formula; symmetry; case; theory; substitutional energy [eV]
Mg-Ni-Cu compound Mg2NiCu3; #166; Al_{Mg}, 1 of 8 replaced; r²SCAN; -0.10
Ta4GaTe4Se4; F-43m; Al substituting for Ga, 1 in 4; r²SCAN; -0.26
V3Ni; Pm-3n; Bi substituting for Ni, 1 in 8; HSE; 1.97
In7GaSe4S4; #156; Sb_{S} (site 2 of 4), 1 of 12 replaced; rVV10; 2.11
Fe2Si (iron silicide); #164; substitutional vanadium impurity at the iron site (next to 2 Fe and 6 Si), 1 of 24 replaced; SevenNet-l3i5 (machine-learned potential); 0.15
Y2Pd9Te (yttrium palladium telluride); #123; Fe_{Pd} (site 2 of 4), 1 of 36 replaced; r²SCAN; 1.58
TiVMo2N4 (titanium vanadium molybdenum nitride); #156; Sn_{V}, 1 of 4 replaced; r2SCAN+rVV10; 5.63
Fe-Co-Al compound FeCoAl2; #123; Ir_{Co}, 1 of 8 replaced; MACE-MPA-0 (machine-learned potential); -0.62
Hf2S (hafnium sulfide); #164; Zr_{Hf}, 1 of 18 replaced; HSE; -0.18
orthorhombic SiS2; #72; Mg_{Si}, 1 of 12 replaced; SevenNet-0+D3(BJ) (machine-learned potential); 0.83
CaTi2O4-type MgAl2O4; -; Ti_{Mg}, 1 of 6 replaced; HSE; 1.38
TiCoSi; P-62m; Cd substituting for Co, 1 in 9; HSE; 1.92